DFT results

compound & system & method & remark & initial-state Ga 1s binding-energy shift (relative to its element's mean in the defect-free film) [eV] & initial-state Ga 1s binding-energy shift (relative to the same atom without the defect) [eV] \\
\hline
indium gallium oxide (amorphous, 3 In per 1 Ga) & Ga atom (bonded to 4 O; 3.90 Å from the defect) at an O vacancy with one H 3.6 Å away (charge -1; as H on metal; the missing O was bonded to 3 In and 1 Ga; the metals nearest to the vacant site are Ga at 1.3 Å, In at 1.7 Å, In at 2.6 Å, In at 2.6 Å and In at 3.7 Å) & r²SCAN & not checked against measurements; a learned potential made the glass; metals trap two of the electrons, and in HSE06 such forms are almost never as stable as charge +1; without the cell's charged background, about 0.2 eV higher per unit of positive charge; with the core hole its sign may differ & 0.41 & 0.05 \\